DFT results

Q: What does PBEsol give for BaSb2 (P21/m) (-2.4% uniaxial strain along [001])?
A: The atomic volume is 33.7 A^3/atom.

Q: What does PBEsol give for TaNb₂W₃ intermetallic (P1)?
A: The atomic volume is 16.5 A^3/atom.